DFT results

InCuCs2Br6 (I4/mmm) by DFT-PBE → unit-cell parameter a 8.098 Å, lattice parameter c 10.65 Å, crystal density 4.390 g/cm3, mean nearest-neighbour distance 2.827 Å, minimum distance from Cu to its nearest neighbors 2.353 Å, longest Cu bond length in the first coordination shell 2.353 Å
RbC8 (P6/mmm) by DFT-PBE → unit-cell parameter a 4.973 Å, crystal density 2.414 g/cm3, mean nearest-neighbour distance 1.637 Å, minimum distance from Rb to its nearest neighbors 3.250 Å, longest Rb bond length in the first coordination shell 3.250 Å
NbVC (P3m1), +1.5% biaxial strain in the (11-20) plane by DFT-PBEsol → unit-cell parameter a 3.026 Å, lattice parameter c 4.789 Å, crystal density 6.899 g/cm3, mean nearest-neighbour distance 2.076 Å, minimum distance from C to its nearest neighbors 2.029 Å, longest C bond length in the first coordination shell 2.192 Å
SnO2 (P6222), at 4 GPa by DFT-r2SCAN → unit-cell parameter a 5.654 Å, crystal density 3.974 g/cm3, mean nearest-neighbour distance 1.915 Å, mean bond length between the Sn site and its 4 nearest neighbours 1.915 Å [experiment: SnO2 (P42/mnm) at ambient pressure: density 7 g/cm³ (288 to 298 K)]
MoZrLi2O4 (P-6m2), +3% (0001) biaxial strain by DFT-PBEsol → unit-cell parameter a 3.021 Å, lattice parameter c 10.35 Å, crystal density 5.378 g/cm3, mean nearest-neighbour distance 2.087 Å, minimum distance from Zr to its nearest neighbors 2.217 Å, longest Zr bond length in the first coordination shell 2.217 Å
MoWO6 (P21/m), -3% strain applied along the [001] axis by DFT-PBE → unit-cell parameter a 6.766 Å, length of lattice vector b 5.374 Å, lattice parameter c 6.503 Å, crystal density 5.470 g/cm3, mean nearest-neighbour distance 1.821 Å, minimum distance from O to its nearest neighbors 1.728 Å
Al2InPAs2 (Imm2), -2.4% (010) biaxial strain by DFT-PBE → unit-cell parameter a 4.009 Å, length of lattice vector b 12.46 Å, lattice parameter c 5.666 Å, crystal density 4.101 g/cm3, mean nearest-neighbour distance 2.423 Å, minimum distance from P to its nearest neighbors 2.368 Å
CaCdBiF (P4/nmm) by DFT-r2SCAN → unit-cell parameter a 4.384 Å, lattice parameter c 9.478 Å, crystal density 6.936 g/cm3, mean nearest-neighbour distance 2.711 Å
Zn2Sc2O5 (P63/mmc), -2.25% biaxial strain in the (11-20) plane by DFT-PBE → unit-cell parameter a 3.333 Å, lattice parameter c 22.61 Å, crystal density 4.491 g/cm3, mean nearest-neighbour distance 1.992 Å, minimum distance from Zn to its nearest neighbors 1.960 Å, longest Zn bond length in the first coordination shell 2.041 Å
Nb2TaCO2 (Cm), +1% strain applied along the [010] axis by DFT-PBE → unit-cell parameter a 7.842 Å, length of lattice vector b 2.998 Å, lattice parameter c 5.931 Å, crystal density 9.933 g/cm3, mean nearest-neighbour distance 2.235 Å, minimum distance from C to its nearest neighbors 2.219 Å
Bi4Cr3La3 (I-4) by DFT-PBE → unit-cell parameter a 10.43 Å, lattice parameter c 10.43 Å
MnLa4O7 (P63mc) by PBE+U → unit-cell parameter a 8.550 Å, lattice parameter c 6.160 Å